Formula, Space group, System, Method, Remark, Result, experimental value
Al3Co, "P6_3/mmc, hexagonal", "(0001) slab, film thickness 15.0 Å", WC, -, computed energy gap 0.00 eV, -
SnVW, "I4/mmm, tetragonal", "(110) slab, film thickness 4.5 Å", HISS, doubtful: it includes the strain energy of another functional's geometry, surface energy γ 1.69 J m-2, -
O6ScY3, "R-3, rhombohedral", "substitutional Ti on the Y site (Ti_Y), 1/12 substitution", GGA-PBEsol, doubtful, computed largest E_g near the Fermi energy 3.703 eV, -
CdHg3SeTe3, "Amm2, orthorhombic", "neutral Hg-on-Se antisite defect (Hg_Se), 32-atom cell, μ_i = μ_i(pure element)", PET-OMAD-S (machine-learned potential), -, formation enthalpy 1.58 eV, -
CoMnRhZn, "F-43m, cubic", "(110) slab, film thickness 4.1 Å", HSE, -, magnetic moment per atom 1.67 μ_B/atom, -
Mn5NbV4, "P4/mmm, tetragonal", "(110) slab, film thickness 4.1 Å", r²SCAN, doubtful, E_vac − E_F 4.54 eV, -
BaIrAl2In2, Pmc21, -, DFT-LDA, -, computed energy gap 0.00 eV, -
GaN6Sc3Y2, "C2/m, monoclinic", -, MACE-MPA-0 (machine-learned potential), -, formation energy per atom -1.47 eV atom⁻¹, -
AlAu4Ti3, "I4/mmm, tetragonal", -, PBEsol+SOC, -, magnetic moment per atom 0.23 μ_B/atom, -
B2CaCo2N, "I4/mmm, tetragonal", "(100) slab, film thickness 6.9 Å", r²SCAN, -, electronic DOS in a window of about ±0.2 eV centered on the Fermi energy 0.340 states/eV per atom; max. atomic spin moment m_s 1.425 μB, -
C2MoSc, "P6_3/mmc, hexagonal", "(11-20) slab, film thickness 7.8 Å", r²SCAN+rVV10, -, computed energy gap 0.00 eV, -
MnNi6Zn, "P4/mmm, tetragonal", "neutral vacant Ni site (Vac_Ni) (site 2 of 2), 32-atom cell, μ_i = μ_i(pure element)", optB88-vdW, doubtful: it includes the strain energy of another functional's geometry, formation enthalpy 1.43 eV, -
Ni3Se4V, "P-43m, cubic", -, DFT-LDA, -, electronic DOS in a window of about ±0.4 eV centered on the Fermi energy 0.866 states/eV per atom, -
Ru4Cu3Al7, P4/mmm, -, PET-OMat-S (machine-learned potential), -, Hill shear modulus 89.13 GPa; isotropic Young's modulus in the Voigt–Reuss–Hill (VRH) scheme 224.8 GPa; c11 254.3 GPa; c12 118.0 GPa; c13 101.0 GPa; c33 263.7 GPa, -
TaAu4, I4/mmm, "(110) surface, 8.2 Å film", MS0, -, computed energy gap 0.00 eV, -
tetragonal perovskite strontium hafnate, -, -, rev-vdW-DF2, -, computed largest E_g near the Fermi energy 4.108 eV; computed electronic gap between occupied and empty levels 4.108 eV, "SrHfO3 (cubic perovskite, Pm-3m): band gap 6.1 eV"